According to DFT-PBEsol, In3GaP4 [P-43m] has a bulk modulus B of 71 GPa.